Simulation summary

| formula | space group | functional | result |
|---|---|---|---|
| InAu4Pd3 | Immm | DFT (r2SCAN) | Pd 4d orbital occupancy per atom 9.4; centre of gravity of the occupied Pd 4d states with respect to the Fermi energy -2.52 eV; Au 5d orbital occupancy per atom 9.7; centre of gravity of the occupied Au 5d states with respect to the Fermi energy -4.34 eV; In 5s orbital occupancy per atom 1.2; centre of gravity of the occupied In 5s states with respect to the Fermi energy -6.34 eV |
| Ni2CuS4 | Cmmm | DFT (r2SCAN) | Cu 3d orbital occupancy per atom 9.6; centre of gravity of the occupied Cu 3d states with respect to the Fermi energy -2.78 eV; Ni 3d orbital occupancy per atom 8.5; centre of gravity of the occupied Ni 3d states with respect to the Fermi energy -2.97 eV; S 3p orbital occupancy per atom 4.6; centre of gravity of the occupied S 3p states with respect to the Fermi energy -4.11 eV |
| Cs2YbF5 | C2/m | DFT (r2SCAN) | F 2p orbital occupancy per atom 5.7; VBM-referenced center of mass of the occupied F 2p partial DOS -2.75 eV |
| Sn3AuSr2 | Cm | DFT (r2SCAN) | Au 5d orbital occupancy per atom 9.7; centre of gravity of the occupied Au 5d states with respect to the Fermi energy -4.81 eV; Sn 5s orbital occupancy per atom 1.6; centre of gravity of the occupied Sn 5s states with respect to the Fermi energy -7.39 eV; Sn 5p orbital occupancy per atom 3.1; centre of gravity of the occupied Sn 5p states with respect to the Fermi energy -2.68 eV |
| C6H11N15O6 | P-1 | r2SCAN+rVV10 | C 2p orbital occupancy per atom 2.0; VBM-referenced center of mass of the occupied C 2p partial DOS -5.76 eV; H 1s orbital occupancy per atom 0.5; VBM-referenced center of mass of the occupied H 1s partial DOS -7.43 eV; O 2p orbital occupancy per atom 4.4; VBM-referenced center of mass of the occupied O 2p partial DOS -4.02 eV |
| InSnBr3 | R-3 | r2SCAN+rVV10 | Br 4p orbital occupancy per atom 5.3; VBM-referenced center of mass of the occupied Br 4p partial DOS -2.52 eV |
| K2Pt(SH)6 | P-3 | r2SCAN+rVV10 | S 3p orbital occupancy per atom 4.6; VBM-referenced center of mass of the occupied S 3p partial DOS -2.33 eV |
| Zn6IrMg2 | P42/mnm | DFT (r2SCAN) | Ir 5d orbital occupancy per atom 8.7; centre of gravity of the occupied Ir 5d states with respect to the Fermi energy -2.59 eV; Zn 3d orbital occupancy per atom 10; centre of gravity of the occupied Zn 3d states with respect to the Fermi energy -7.80 eV |
| Rh4LuYb | F-43m | DFT (r2SCAN) | Yb 5d orbital occupancy per atom 2.0; centre of gravity of the occupied Yb 5d states with respect to the Fermi energy -2.74 eV; Yb 4f orbital occupancy per atom 13.7; centre of gravity of the occupied Yb 4f states with respect to the Fermi energy -0.55 eV; Lu 5d orbital occupancy per atom 1.9; centre of gravity of the occupied Lu 5d states with respect to the Fermi energy -2.54 eV |
| KTlSn2F6 | C2/c | DFT (r2SCAN) | Sn 5s orbital occupancy per atom 1.5; VBM-referenced center of mass of the occupied Sn 5s partial DOS -3.49 eV; Sn 5p orbital occupancy per atom 1.0; VBM-referenced center of mass of the occupied Sn 5p partial DOS -3.11 eV; F 2p orbital occupancy per atom 5.6; VBM-referenced center of mass of the occupied F 2p partial DOS -3.67 eV |
| HfMgSc2 | P4/mmm | DFT (r2SCAN) | Sc 3d orbital occupancy per atom 1.9; centre of gravity of the occupied Sc 3d states with respect to the Fermi energy -1.05 eV; Hf 5d orbital occupancy per atom 3.2; centre of gravity of the occupied Hf 5d states with respect to the Fermi energy -1.15 eV |
| PtIr2Rh | Pmm2 | DFT (r2SCAN) | Rh 4d orbital occupancy per atom 8.2; centre of gravity of the occupied Rh 4d states with respect to the Fermi energy -3.07 eV; Ir 5d orbital occupancy per atom 7.8; centre of gravity of the occupied Ir 5d states with respect to the Fermi energy -3.84 eV; Pt 5d orbital occupancy per atom 8.8; centre of gravity of the occupied Pt 5d states with respect to the Fermi energy -4.12 eV |
| Fe2Y6Ge | Immm | DFT (r2SCAN) | Ge 4p orbital occupancy per atom 3.2; centre of gravity of the occupied Ge 4p states with respect to the Fermi energy -2.29 eV |
| Zn2HfSc | P4/mmm | DFT (r2SCAN) | Sc 3d orbital occupancy per atom 2.1; centre of gravity of the occupied Sc 3d states with respect to the Fermi energy -1.57 eV; Hf 5d orbital occupancy per atom 3.6; centre of gravity of the occupied Hf 5d states with respect to the Fermi energy -1.80 eV; Zn 3d orbital occupancy per atom 9.9; centre of gravity of the occupied Zn 3d states with respect to the Fermi energy -7.26 eV |
| Pd3LaSi2 | C2/m | DFT (r2SCAN) | La 5d orbital occupancy per atom 2.2; centre of gravity of the occupied La 5d states with respect to the Fermi energy -2.73 eV; La 4f orbital occupancy per atom 0.2; centre of gravity of the occupied La 4f states with respect to the Fermi energy -2.17 eV; Pd 4d orbital occupancy per atom 9.2; centre of gravity of the occupied Pd 4d states with respect to the Fermi energy -3.64 eV |
| Mn2NbV3O12 | C2/m | r2SCAN+U | Mn 3d orbital occupancy per atom 5.1; VBM-referenced center of mass of the occupied Mn 3d partial DOS -2.86 eV; Nb 4d orbital occupancy per atom 2.5; VBM-referenced center of mass of the occupied Nb 4d partial DOS -5.06 eV; V 3d orbital occupancy per atom 2.9; VBM-referenced center of mass of the occupied V 3d partial DOS -4.77 eV |